- tetragonal BaIr₂Zn₂ in #139, recoil-free γ-ray resonance absorption by iridium-193: r2SCAN meta-GGA QS(Ir) 1.32 mm/s, principal component of the electric field gradient at the iridium site 8.58 ×10²¹ V/m², quadrupole asymmetry parameter for iridium 0.00
- tetragonal LaAu₄Ge₂ in #136, recoil-free γ-ray resonance absorption by gold-197: r2SCAN meta-GGA QS(Au) 0.44 mm/s, principal component of the electric field gradient at the gold site 3.65 ×10²¹ V/m², quadrupole asymmetry parameter for gold 0.95
- orthorhombic Ca₂PtAuAl₄ in #38, recoil-free γ-ray resonance absorption by gold-197: r2SCAN meta-GGA QS(Au) -1.09 mm/s, principal component of the electric field gradient at the gold site -9.55 ×10²¹ V/m², quadrupole asymmetry parameter for gold 0.71
- orthorhombic LaAuAl₂ in #63, recoil-free γ-ray resonance absorption by gold-197: r2SCAN meta-GGA QS(Au) 0.84 mm/s, principal component of the electric field gradient at the gold site 6.98 ×10²¹ V/m², quadrupole asymmetry parameter for gold 0.94
- tetragonal Y₂Au₄CdIn in #123, recoil-free γ-ray resonance absorption by gold-197: r2SCAN meta-GGA QS(Au) 0.19 mm/s, principal component of the electric field gradient at the gold site 1.60 ×10²¹ V/m², quadrupole asymmetry parameter for gold 0.84
- orthorhombic La₂CeAu₂Zn₂Si₄ in #71, recoil-free γ-ray resonance absorption by gold-197: r2SCAN meta-GGA QS(Au) 3.17 mm/s, principal component of the electric field gradient at the gold site 29.7 ×10²¹ V/m², quadrupole asymmetry parameter for gold 0.21
- CaScZrIr2 in I-4m2, 193Ir Mössbauer spectrum: r2SCAN meta-GGA QS(Ir) -3.88 mm/s, principal component of the electric field gradient at the iridium site -25.1 ×10²¹ V/m², quadrupole asymmetry parameter for iridium 0.06
- hexagonal Hf₂AuC in #194, recoil-free γ-ray resonance absorption by gold-197: r2SCAN meta-GGA QS(Au) -4.57 mm/s, principal component of the electric field gradient at the gold site -43.1 ×10²¹ V/m², quadrupole asymmetry parameter for gold 0.00
- tetragonal SrIr₂GeAs in #107, recoil-free γ-ray resonance absorption by iridium-193: r2SCAN meta-GGA QS(Ir) 0.92 mm/s, principal component of the electric field gradient at the iridium site 5.92 ×10²¹ V/m², quadrupole asymmetry parameter for iridium 0.26
- K2IrAgH6 in P-3m1, 193Ir Mössbauer spectrum: r2SCAN meta-GGA QS(Ir) 1.53 mm/s, principal component of the electric field gradient at the iridium site 9.91 ×10²¹ V/m², quadrupole asymmetry parameter for iridium 0.00
- CaIrAl5 in P4/mmm, 193Ir Mössbauer spectrum: r2SCAN meta-GGA QS(Ir) 0.69 mm/s, principal component of the electric field gradient at the iridium site 4.45 ×10²¹ V/m², quadrupole asymmetry parameter for iridium 0.00
- IrB3 in P-6m2, 193Ir Mössbauer spectrum: r2SCAN meta-GGA QS(Ir) 0.32 mm/s, principal component of the electric field gradient at the iridium site 2.09 ×10²¹ V/m², quadrupole asymmetry parameter for iridium 0.00